Computed values

hexagonal La2O3 (P-3m1), Sb on La's site, charge 0, atom: O with 5 La at 2.43 to 2.83 Å, 3.1 Å from the defect
functional: r2SCAN
O Bader charge q (ground state): -1.41 e
shift in the QTAIM atomic charge of O from its value in the defect-free crystal: 0.03 e

m-ZrO₂, H–C defect pair (Hᵢ–C(O)), charge -1, on the O site with 4 Zr at 2.15 to 2.27 Å, atom: O with 4 Zr at 2.11 to 2.34 Å, 2.7 Å from the defect
functional: r2SCAN
O Bader charge q (ground state): -1.36 e
shift in the QTAIM atomic charge of O from its value in the defect-free crystal: 0.00 e

α-quartz SiO2 (P3221), C on Si's site next to Mg on Si's site, charge -2
functional: r2SCAN
atoms-in-molecules (AIM) charge of one oxygen atom 3.0 Å from the defect's center: -1.58 e
atoms-in-molecules (AIM) charge of one silicon atom 3.2 Å from the defect's center: 3.23 e
atoms-in-molecules (AIM) charge of one oxygen atom 3.3 Å from the defect's center: -1.62 e
atoms-in-molecules (AIM) charge of one silicon atom 3.5 Å from the defect's center: 3.22 e
atoms-in-molecules (AIM) charge of one silicon atom 3.6 Å from the defect's center: 3.21 e
atoms-in-molecules (AIM) charge of one silicon atom 3.8 Å from the defect's center: 3.22 e

β-Ga₂O₃, Ta-for-Ga substitution, charge +2, on the Ga site with 6 O at 1.94 to 2.07 Å, atom: O with 2 Ga at 1.90 to 2.07 Å and 1 Ta at 1.92 Å, 1.9 Å from the defect
functional: r2SCAN
O Bader charge q (ground state): -1.24 e
shift in the QTAIM atomic charge of O from its value in the defect-free crystal: 0.06 e

α-Al2O3 (R-3c), Bi on Al's site, charge -2
functional: r2SCAN
atoms-in-molecules (AIM) charge of one oxygen atom 4.2 Å from the defect's center: -1.66 e

OH-terminated 4H-SiC(0001) (one OH per surface Si atom), surface O atom (bonded to Si, and to Mo of the adsorbate; level with the adsorbate-free surface's top heavy atom) beside the adsorbed product of the step O-H* + MoO2Cl2 → O-MoO2Cl* + HCl, surface coverage 1.02 nm⁻²
functional: r2SCAN on r2SCAN+rVV10 geometries
remark: an idealized termination; the product may have lower forms
ground-state q_Bader(O): -1.39 e
O Bader charge (core-hole state, incl. hole charge): -0.84 e

InGaZnO₄ (P2/m), O–Si defect pair (Oᵢ–Si(Ga)), q = +1 defect on the O lattice site whose nearest neighbours are 1 Ga (1.94 Å) and 3 In (2.21–2.23 Å), Ga/Zn row-ordered structure
functional: r2SCAN
atoms-in-molecules (AIM) charge of one oxygen atom 0.9 Å from the defect's center: -0.83 e
atoms-in-molecules (AIM) charge of one oxygen atom 1.8 Å from the defect's center: -1.45 e
atoms-in-molecules (AIM) charge of one oxygen atom 1.9 Å from the defect's center: -0.68 e
avg. Bader charge (2 O sites, 2.0 Å from defect center): -1.47 e
atoms-in-molecules (AIM) charge of one oxygen atom 2.7 Å from the defect's center: -1.42 e
atoms-in-molecules (AIM) charge of one zinc atom 3.1 Å from the defect's center: 1.34 e

monoclinic HfO₂ (P2₁/c), vacancy–N defect pair (V(O)–N(O)), charge +1, on the O site with 3 Hf at 2.04 to 2.14 Å and the O site with 4 Hf at 2.14 to 2.25 Å, atom: O with 4 Hf at 2.02 to 2.29 Å, 4.1 Å from the defect
functional: r2SCAN
O Bader charge q (ground state): -1.32 e
shift in the QTAIM atomic charge of O from its value in the defect-free crystal: 0.03 e

H:Si₀.₅Ge₀.₅(100)-(2×1) with both atoms of every dimer singly H-terminated, O atom (in O2; bonded to O, and to Ge of the surface) of reacted O3 (split into O (on Si) and O2 (on Ge and Si)), surface coverage 0.82 nm⁻²
functional: r2SCAN on r2SCAN+rVV10 geometries
remark: one random arrangement of the alloy; other products may be lower
ground-state q_Bader(O): -0.60 e

monoclinic HfO₂(010) sandwiched between TiN(001) electrodes with an excess of 3.7 O atoms/nm², added O atom (bonded to 5 Ti at 2.05 to 2.29 Å; 2.3 Å into the electrode from the electrode's outer plane) at interstitial O (2.3 Å into the electrode from the electrode's outer plane) in a stack
functional: r2SCAN
remark: one small model of the interface; includes a wider rearrangement of the stack; atoms move off their sites
q_Bader(O) in the ground state: -1.39 e

amorphous Ta₂O₅ surface at a coverage of 4.7 OH per nm², surface O atom (bonded to 2 Ta, and to Ti of the adsorbate; 1.7 Å below the adsorbate-free surface's top heavy atom) beside the adsorbed product of the step O-H* + Ti(NMe2)4 → O-Ti(NMe2)3* + HNMe2, surface coverage 0.79 nm⁻²
functional: r2SCAN on r2SCAN+rVV10 geometries
remark: one small patch, and a learned potential made the glass; the surface is metastable, as it has a lower form; the product may have lower forms
ground-state q_Bader(O): -1.26 e
O Bader charge (core-hole state, incl. hole charge): -0.78 e

bixbyite In₂O₃ (Ia3̄), H–vacancy defect pair (Hᵢ–V(O)), charge +1, atom: O with 4 In at 2.11 to 2.28 Å, 2.7 Å from the defect
functional: r2SCAN
remark: the H fills the vacancy
O Bader charge q (ground state): -1.27 e
shift in the QTAIM atomic charge of O from its value in the defect-free crystal: 0.02 e

B4 ZnO, H–Ag defect pair (Hᵢ–Ag(Zn)), charge 0, atom: O with 3 Zn at 1.92 to 1.95 Å and 1 Ag at 2.20 Å, 2.2 Å from the defect
functional: r2SCAN
O Bader charge q (ground state): -1.23 e
shift in the QTAIM atomic charge of O from its value in the defect-free crystal: 0.04 e

an extra O atom in amorphous WSi2, in one cell, at the highest saddle of the easiest endless path, with nearby atoms Si 1.71, Si 1.77, Si 1.96, W 2.58 Å away
functional: r2SCAN
remark: a learned potential made the glass
Bader charge on O: -1.72 e
approximate partial volume of O: 9.8 Å^3
displacement of the most displaced host atom (Si): 0.94 Å

ZrSiO4 (I41/amd), N on O's site, charge -1, atom: O with 1 Si at 1.64 Å and 2 Zr at 2.08 to 2.32 Å, 2.5 Å from the defect
functional: r2SCAN
O Bader charge q (ground state): -1.48 e
shift in the QTAIM atomic charge of O from its value in the defect-free crystal: 0.00 e

2H-MoS₂, O–F defect pair (O(S)–F(S)), 2H polytype, at the measured lattice, charge +1, atom: O with 3 Mo at 2.04 Å and 1 F at 2.38 Å, part of the defect
functional: r2SCAN
O Bader charge q (ground state): -1.04 e